First-principles data

* gas-phase reaction Ga(Me-amd) → Ga + Me-amd, Me-amd: N,N'-dimethylacetamidinato: r2SCAN-D4//PBE0-D3(BJ) (remark: not checked against measurements) ΔH_diss(298 K) of the bond 341.3 kJ mol⁻¹
* gas-phase reaction Cd(OtBu)2 → Cd(OtBu) + OtBu: ωB97M(2)//PBE0-D3(BJ) (remark: not checked against measurements) ΔH_diss(298 K) of the bond 297.6 kJ mol⁻¹